compound; symmetry; case; method; remark; result
ferroelectric lithium tantalate; -; Te(Ta), 12.5% Te doping; r²SCAN; -; "cell parameter a 5.144 angstrom; lattice parameter c 13.83 angstrom; mean distance between the dopant and its 6 nearest neighbours 2.035 angstrom; volumetric strain based on volume per atom 0.500 %"
Hf2ZrNi4Si4; Immm; -; r²SCAN; -; bulk modulus K 186 GPa
Cd3HgS3Se; Cm; (010) slab, 8.4 Å thick layer; LDA; -; E_vac − E_VBM 5.97 eV
Hf2VSnS8; P2/m; -; r²SCAN; doubtful: it includes the strain energy of another functional's geometry; formation enthalpy -1.24 eV per atom
Ti4Nb4Zn; I4/mmm; (100) slab, 14.0 Å thick layer; r²SCAN+rVV10; -; work function φ 3.65 eV
HfGeTe; P4/nmm; (100) surface, 9.6 Å film; SOGGA; doubtful: it includes the strain energy of another functional's geometry; surface energy per unit area 1.45 J m⁻²
Mn2Ga2Sn; P-3m1; (0001) surface, 5.0 Å film; LDA; doubtful: it includes the strain energy of another functional's geometry; surface energy per unit area 1.78 J m⁻²
Nb2Mo4IrAl; Pm; neutral Al vacancy, 32-atom cell; r²SCAN+SOC; -; electronic DOS in a window of about ±0.4 eV centered on the Fermi energy 0.941 states/eV per atom
Ge4SeTe3; Pm; neutral Te vacancy (site 2 of 2), 32-atom cell; GGA-PBEsol; -; calculated E_LUMO − E_HOMO 0.085 eV
CaTeMoO6; P-42_1m; -; rev-vdW-DF2; -; me* 1.54 m_e
HfZr2CN2; I4/mmm; O(C), on 1 of 5 sublattice sites; LAK; doubtful: it includes the strain energy of another functional's geometry; ΔE_sub -2.87 eV
CsPdBr3; C2/c; (110) slab, 6.3 Å thick layer; HSE06; doubtful: it includes the strain energy of another functional's geometry; surface energy per unit area 0.09 J m⁻²